First-principles data

r2SCAN on HSE06 geometries predicts that N on O's site next to a vacancy of O in MgO (space group Fm-3m) (charge +2, spin 1/2, about C2 symmetry, nucleus: O with 6 Mg at 2.09 to 2.12 Å, 3.02 Å from the atom with the most spin, mean of 2 alike) (remark: in a test radical the isotropic part was over 25% off the all-electron value) has an isotropic ¹⁷O HFCC of -4.42 MHz and a ¹⁷O dipolar hyperfine coupling T (A∥ = a<sub>iso</sub> + 2T) of -3.83 MHz.
HISS predicts that the F–Mn complex (F<sub>N</sub>–Mn<sub>Ga</sub>) in gallium mononitride (spin magnetic moments of 4 and 5 μB in charge states +2 and +1, respectively) (remark: such barriers missed their lab check, and real ones can be far lower) has a height of the crossing point above the initial-state minimum in the configuration coordinate diagram, electron capture at q = +2 of 1.63 eV, a non-radiative electron-capture barrier by Marcus theory, starting from charge state +2 of 1.89 eV and a Marcus barrier height for hole trapping at the defect with charge +1 of 0.00 eV.